Simulation summary

- Ti10PdSb5 in C2, neutral Ti-on-Sb antisite (next to 10 Ti), 32-atom cell: DFT (PBEsol) density of electronic states g(E) within roughly 0.4 eV on either side of the Fermi level 1.043 states/eV per atom
- AuAg3 in I4/mmm, no. 139, point defect N(i)^{0}, 32-atom cell, Au-rich: mBEEF (remark: doubtful: it includes the strain energy of another functional's geometry) ΔEf 3.81 eV